Computed values

At the LDA level, the (100) surface of Zr3Ga2 in P4/mbm (14.5 Å film) shows an average DOS within approximately ±0.2 eV of the Fermi level of 1.218 states/eV per atom.